Computed values

H_{i} in Co-Al compound CoAl5 (I4/mcm, No. 140) was studied in DFT-r2SCAN, where its interstitial hydrogen binding energy equals -0.41 eV, its relaxation volume of one H interstitial equals 1.8 Å³ and its total magnetic moment of the cell with one extra H atom relative to the pristine cell equals 0.00 μB. Interstitial H in Sc3MnC3 (Cmcm) was studied in DFT-r2SCAN (remark: in a cell of 28 atoms), where its interstitial hydrogen binding energy equals 0.66 eV and its relaxation volume of one H interstitial equals 1.0 Å³. H_{i} in La-Ni-Cu compound La3Ni2Cu3 (Cmcm, No. 63) was studied in DFT-r2SCAN, where its interstitial hydrogen binding energy equals 0.61 eV, its relaxation volume of one H interstitial equals 0.4 Å³ and its total magnetic moment of the cell with one extra H atom relative to the pristine cell equals 0.00 μB. Within DFT-r2SCAN, H_{i} in La-Mg-Cd compound LaMg11Cd (C2/m, No. 12) is found to have an interstitial hydrogen binding energy of 0.18 eV, a relaxation volume of one H interstitial of 1.3 Å³ and a total magnetic moment of the cell with one extra H atom relative to the pristine cell of 0.00 μB. H_{i} in Ca-Pd-Al compound Ca2Pd2Al (C2/c, No. 15) was studied in DFT-r2SCAN, where its interstitial hydrogen binding energy equals 0.20 eV, its relaxation volume of one H interstitial equals 5.7 Å³ and its total magnetic moment of the cell with one extra H atom relative to the pristine cell equals 0.00 μB. H_{i} in Mg-Pd-Ga compound MgPd14Ga (P4/mmm, No. 123) was studied in DFT-r2SCAN, where its interstitial hydrogen binding energy equals 0.11 eV, its relaxation volume of one H interstitial equals 3.9 Å³ and its total magnetic moment of the cell with one extra H atom relative to the pristine cell equals 0.00 μB. H_{i} in Cd5ZnO6 (cadmium zinc oxide) (C2/m, No. 12) was studied in DFT-r2SCAN (remark: may include the filling of a band), where its interstitial hydrogen binding energy equals -0.10 eV. H_{i} in C49 HfSi2 was studied in DFT-PBEsol, where its interstitial hydrogen binding energy equals -0.92 eV, its relaxation volume of one H interstitial equals 3.1 Å³ and its total magnetic moment of the cell with one extra H atom relative to the pristine cell equals 0.00 μB. H_{i} in HfNb5C4 (hafnium niobium carbide) (C2/m, No. 12) was studied in DFT-r2SCAN, where its interstitial hydrogen binding energy equals 0.80 eV, its relaxation volume of one H interstitial equals 0.2 Å³ and its total magnetic moment of the cell with one extra H atom relative to the pristine cell equals 0.00 μB. H_{i} in Sr4Ta2O9 (strontium tantalum oxide) (P-3c1, No. 165) was studied in DFT-r2SCAN, where its interstitial hydrogen binding energy equals -1.94 eV, its relaxation volume of one H interstitial equals 5.3 Å³ and its total magnetic moment of the cell with one extra H atom relative to the pristine cell equals 1 μB. Within DFT-r2SCAN, H_{i} in Ho-Ni-Ga compound Ho4Ni10Ga21 (C2/m, No. 12) (remark: 4f moments left out) is found to have an interstitial hydrogen binding energy of -0.27 eV, a relaxation volume of one H interstitial of 3.2 Å³ and a total magnetic moment of the cell with one extra H atom relative to the pristine cell of 0.00 μB. Within DFT-r2SCAN, H_{i} in Ta-Nb compound Ta2Nb3 (Fmmm, No. 69) is found to have an interstitial hydrogen binding energy of 0.52 eV, a relaxation volume of one H interstitial of 2.9 Å³ and a total magnetic moment of the cell with one extra H atom relative to the pristine cell of 0.00 μB.